Calculated properties

HCHO adsorbed on Si/Ti-terminated C54-TiSi2(131) (axes a < b < c)
functional: r2SCAN+rVV10//rev-vdW-DF2
remark: the same calculation in rev-vdW-DF2 missed its lab check
E_ad (negative = bound): -2.47 eV
formation energy relative to CH₄(g), H₂O(g) and H₂(g): 0.15 eV

atomic O adsorbed on amorphous SiO2 with 4.1 F per nm², coverage 0.69 per nm²
functional: HSE06-D3//r2SCAN+rVV10
remark: not checked against measurements; distant slab atoms move, so it may depend on the cell's size; one small patch, and a learned potential made the glass; the surface is metastable, as it has a lower form; a bond of the surface opens
energy of adsorption, negative when adsorption is favorable: -1.43 eV
adsorption energy using one-half the total energy of free O₂ as the zero: 1.29 eV

OH adsorbed on hydroxylated rutile SnO2(110), with 4.7 terminal OH and 4.7 bridging OH per nm², coverage 0.78 per nm², intact
functional: r2SCAN+rVV10
remark: not checked against measurements; depends on the slab's thickness; at best metastable, as a reacted form is lower in r2SCAN+rVV10
energy of adsorption, negative when adsorption is favorable: -0.53 eV

AlMe2Cl adsorbed on Si(100)-(2×1), with one H on each dimer atom, coverage 0.85 per nm², intact
functional: RPA+rSE@PBEsol//r2SCAN+rVV10
remark: not checked against measurements; counts from the monomer, though the vapour can be largely dimers
energy of adsorption, negative when adsorption is favorable: -0.61 eV

CH₂NH adsorbed on the (010) surface of NiSi with mixed Ni/Si termination (lattice parameters b < a < c)
functional: rev-vdW-DF2
remark: this method missed its lab check
E_ad (negative = bound): -2.48 eV
formation energy relative to CH₄(g), NH₃(g) and H₂(g): -0.07 eV

Ru(η5-C5H5)2 adsorbed on clean Ru(0001), coverage 0.99 per nm², intact
functional: RPA@PBEsol//r2SCAN+rVV10
remark: not checked against measurements; partly dissociated, with a bond stretched by over 18%; at best metastable, as a reacted form is lower in r2SCAN+rVV10
energy of adsorption, negative when adsorption is favorable: -0.95 eV

amorphous Al₂O₃ bearing 7.2 OH per nm², with adsorbed AlCl₃, coverage 0.90 per nm², intact
functional: RPA@PBEsol//r2SCAN+rVV10
remark: not checked against measurements; one small patch, and a learned potential made the glass; counts from the monomer, though the vapour can be largely dimers; the surface is metastable, as it has a lower form; a bond of the surface opens
energy of adsorption, negative when adsorption is favorable: -2.51 eV

AlMe2Cl adsorbed on AlN(10-10), with one NH2 on each top Al and one H on each top N, coverage 1.08 per nm², intact
functional: ωB97M-V//r2SCAN+rVV10
remark: not checked against measurements; counts from the monomer, though the vapour can be largely dimers
energy of adsorption, negative when adsorption is favorable: -1.83 eV

MoO₂Cl₂* on Mo(111)
functional: RPBE//rev-vdW-DF2
remark: the same calculation in rev-vdW-DF2 missed its lab check; some starts fell apart, so it may be short-lived
E_ad (negative = bound): -4.25 eV
E_f (vs. Mo(s), HCl(g), H₂O(g), H₂(g)): -5.00 eV

ZnEt2 adsorbed on a free monolayer of MoS2, coverage 0.72 per nm², intact
functional: rev-vdW-DF2//r2SCAN+rVV10
remark: not checked against measurements
energy of adsorption, negative when adsorption is favorable: -0.47 eV

GaMe3 adsorbed on bare anatase TiO2(101), coverage 0.86 per nm², intact
functional: r2SCAN+rVV10
remark: not checked against measurements
energy of adsorption, negative when adsorption is favorable: -1.13 eV

adsorbed SiCl₃F on Si-terminated NbSi₂(10-12)
functional: rev-vdW-DF2
remark: this method missed its lab check
E_ad (negative = bound): -0.39 eV
reaction energy of formation from gaseous HF, SiH₄, HCl and H₂: -4.03 eV